Calculated properties

compound	space group	case	method	result
TaRuSb	F-43m	-	r2SCAN	r2SCAN phonon thermal conductivity in the a direction at room temperature from Boltzmann transport theory 22.43 W/mK; lattice thermal cond. κ_latt ∥ b (T = 300 K, r2SCAN, Boltzmann eq.) 22.43 W/mK; c-axis lattice thermal conductivity at room temperature from the Boltzmann transport equation with r2SCAN 22.43 W/mK; Λ at κ_cum/κ_L = 0.5 (r2SCAN phonon BTE, 300 K) 55.3 nm; mean κ_lat at room temperature with no phonon–isotope scattering (r2SCAN phonon BTE) 22.74 W/mK; four-phonon scattering rate of heat-carrying phonons normalized to their total rate at room temperature (Boltzmann equation, r2SCAN functional) 3.0 %
CaGeO3	R-3	-	HSE06	highest principal lattice thermal conductivity at room temperature from the Peierls–Boltzmann equation with the HSE06 hybrid functional 10.90 W/mK
Zn₂Na₃SbO₆	#12	-	HSE06	ΔE_f -1.6 eV/atom
Rb₂S	#62	(011) facet	r²SCAN+rVV10	surface energy σ 0.3 J m⁻²